clean TiN(100), reaction [C5H7O2]* + Ru(cymene)(chd) → [C5H7O2]Ru(cymene)* + chd (Ru(cymene)(chd) = (1,3-cyclohexadiene)(p-cymene)ruthenium) at a full inhibitor layer of acetylacetone (enol) (bound by Hacac → C5H7O2* + ½ H2; 3.4 per nm²), surface cell area 1.78 nm² by rev-vdW-DF2//r²SCAN+rVV10 (remark: not checked against measurements; from a constrained structure, not a true saddle; its electronic state is in doubt) => activation barrier (from the adsorbed state) 5.62 eV
aminated monoclinic HfO2(001), with 3.8 bridging NH2 and 3.8 bridging OH per nm², reaction O-H* + MoCl5 → O-MoCl4* + HCl, 1.06 nm² cell, gas at 10 Pa by transition-state theory on optB88-vdW//r²SCAN+rVV10 (remark: r2SCAN+rVV10 missed its lab check on sticking probabilities; the adsorbed molecule has a nearly broken bond; the slab has a lower form; with estimated vibrations) => log10 of the net rate per site in s⁻¹, ignoring competing reactions (150 °C) 4.2, log10 of the net rate per site in s⁻¹, ignoring competing reactions (250 °C) 4.1, log10 of the net rate per site in s⁻¹, ignoring competing reactions (350 °C) 4.1, log10 of the net rate per site in s⁻¹, ignoring competing reactions (450 °C) 4.1